{"formula": "CoCrO4", "sg": "Cmcm", "xc": "r2SCAN+U", "lowest zone-centre optical mode frequency [cm-1]": 139}
{"formula": "Ba2Pd", "sg": "Pnma", "xc": "DFT-PBEsol", "lowest zone-centre optical mode frequency [cm-1]": 24, "highest Γ-point phonon frequency without LO–TO splitting [cm-1]": 97, "Ba vibrational wavenumber (in phase with its own images) [cm-1]": 67.6}
{"formula": "YSbSe3", "sg": "P21/m", "xc": "r2SCAN+rVV10", "lowest zone-centre optical mode frequency [cm-1]": 49, "maximum zone-center phonon frequency with LO-TO splitting [cm-1]": 229, "average frequency ω_avg of the polar lattice vibrations [cm-1]": 116}
{"formula": "HfMoO4", "sg": "Cmmm", "xc": "r2SCAN+U", "lowest zone-centre optical mode frequency [cm-1]": 123}
{"formula": "Al4V2O9", "sg": "P-3c1", "xc": "r2SCAN+U", "lowest zone-centre optical mode frequency [cm-1]": 83}
{"formula": "GaTiF6", "sg": "P-1", "xc": "r2SCAN+U", "lowest zone-centre optical mode frequency [cm-1]": 94}
{"formula": "Y4Pd3Ga16", "sg": "P4/mmm", "xc": "DFT-r2SCAN", "lowest zone-centre optical mode frequency [cm-1]": 60, "highest Γ-point phonon frequency without LO–TO splitting [cm-1]": 236}
{"formula": "K2TeS2", "sg": "Cmc21", "xc": "r2SCAN+rVV10", "lowest zone-centre optical mode frequency [cm-1]": 70, "maximum zone-center phonon frequency with LO-TO splitting [cm-1]": 342, "average frequency ω_avg of the polar lattice vibrations [cm-1]": 127}
{"formula": "Ca5CuO6", "sg": "C2/m", "xc": "r2SCAN+U", "lowest zone-centre optical mode frequency [cm-1]": 74}
{"formula": "CuInSnSe4", "sg": "I-4", "xc": "r2SCAN+rVV10", "lowest zone-centre optical mode frequency [cm-1]": 63, "highest vibrational frequency [cm-1]": 237.8}
{"formula": "Ca2Ni(OH)6", "sg": "P21/c", "xc": "r2SCAN+U", "lowest zone-centre optical mode frequency [cm-1]": 90}
{"formula": "CaCu3Sn4O12", "sg": "Im-3", "xc": "r2SCAN+U", "lowest zone-centre optical mode frequency [cm-1]": 88}
{"formula": "CuCd2GaTe4", "sg": "I-42m", "xc": "r2SCAN+rVV10", "lowest zone-centre optical mode frequency [cm-1]": 43, "maximum zone-center phonon frequency with LO-TO splitting [cm-1]": 206, "inverse effective dielectric constant (1/ε_∞ − 1/ε_0)": 0.0226}
{"formula": "KO3", "sg": "I4/mcm", "xc": "DFT-r2SCAN", "lowest zone-centre optical mode frequency [cm-1]": 68}
{"formula": "NaCaMgFeSi4O12", "sg": "C2", "xc": "r2SCAN+U", "lowest zone-centre optical mode frequency [cm-1]": 113}
{"formula": "RbNa2CrO4", "sg": "I-42m", "xc": "r2SCAN+U", "lowest zone-centre optical mode frequency [cm-1]": 108}